DFT (LDA) run on cubic RhInBi (F-43m), Ir on the Rh site (IrRh), 1/8 substitution (remark: doubtful: it includes the strain energy of another functional's geometry) finished: ΔE_sub = 0.50 eV
DFT-PBEsol run on cubic tantalum monoxide (110) surface (Pm-3m), 6.9 Å slab finished: electron work function = 3.52 eV